DFT results

Compound & Symmetry & System & Functional & Result \\
\hline
Sr$_{3}$IrC$_{3}$N$_{3}$ & P6$_{3}$/m, #176 & temperature: 600, carriers: holes, doping: 19 & r2SCAN meta-GGA & best-to-worst-axis S²σ ratio at 600 K from AMSET, at the hole concentration that maximises the best-axis S²σ 1.1; maximum p-type thermoelectric figure of merit at 600 K (assumed κ$_{L}$) 0.11; hole deformation potential Ξ$_{h}$ 2.1 eV; high-frequency dielectric constant used as input to AMSET 5.1; ε$_{static}$ as supplied to AMSET 11.5; effective polar phonon frequency in energy units 32 meV \\
HgCu$_{2}$SiS$_{4}$ & I$\bar{4}$2m, #121 & temperature: 600, carriers: holes, doping: 19 & r2SCAN meta-GGA & best-to-worst-axis S²σ ratio at 600 K from AMSET, at the hole concentration that maximises the best-axis S²σ 1.7; maximum p-type thermoelectric figure of merit at 600 K (assumed κ$_{L}$) 0.74; hole deformation potential Ξ$_{h}$ 1.5 eV; high-frequency dielectric constant used as input to AMSET 8.3; ε$_{static}$ as supplied to AMSET 13.0; effective polar phonon frequency in energy units 19 meV \\
Ca4Ag2O7 & P21/c & temperature: 600, carriers: holes, doping: 19 & r²SCAN+U & best-to-worst-axis S²σ ratio at 600 K from AMSET, at the hole concentration that maximises the best-axis S²σ 12.1; maximum p-type thermoelectric figure of merit at 600 K (assumed κ$_{L}$) 0.16; hole deformation potential Ξ$_{h}$ 1.9 eV; high-frequency dielectric constant used as input to AMSET 6.7; ε$_{static}$ as supplied to AMSET 17.5 \\
Ag$_{4}$BaSe$_{3}$ & Cmcm, #63 & temperature: 600, carriers: holes, doping: 19 & r2SCAN meta-GGA & best-to-worst-axis S²σ ratio at 600 K from AMSET, at the hole concentration that maximises the best-axis S²σ 9.7; maximum p-type thermoelectric figure of merit at 600 K (assumed κ$_{L}$) 0.18; hole deformation potential Ξ$_{h}$ 2.7 eV; high-frequency dielectric constant used as input to AMSET 9.7 \\